Simulation summary

We ran r2SCAN+rVV10 on a short-circuited Pd(001)/PbZr$_{0.5}$Ti$_{0.5}$O$_{3}$(001)/Pd(001) capacitor with a tetragonal P4mm film (17 cation planes thick, ending in (Zr,Ti)O2, ordered alloy, fcc Pd strained to fit the film, abrupt single-domain model, at the interface that the polarization points toward) (remark: not checked against measurements) and found that its O(film)–Pd(electrode) contacts per unit interface area is 12.6 per nm², its length of the shortest contact between oxygen in the film and palladium in the electrode is 2.38 Å, its average length of interfacial contacts between O atoms of the film and Pd atoms of the electrode is 2.38 Å, its Zr(film)–Pd(electrode) contacts per unit interface area is 12.6 per nm², its length of the shortest contact between zirconium in the film and palladium in the electrode is 2.84 Å and its average length of interfacial contacts between Zr atoms of the film and Pd atoms of the electrode is 2.84 Å.